Simulation summary

RbK2Ag3Sb2 (R-3m), bands: hse06, direction: fastest, kelvin: 300, field: 100, length: 50; ensemble Monte Carlo (on r2SCAN's valleys corrected by HSE06); electron mobility along the field by Monte Carlo 280 cm²/(V s)